ordered CdSnP1.5Sb0.5 (C2) was studied in r2SCAN, where its shortest distance from Cd to its first shell of neighbours equals 2.571 Å and its longest distance from Cd to its first shell of neighbours equals 2.797 Å. ordered Sr2Cd0.5Hg0.5As2 (Cm) was studied in HSE06, where its shortest distance from Cd to its first shell of neighbours equals 2.697 Å and its longest distance from Cd to its first shell of neighbours equals 2.876 Å.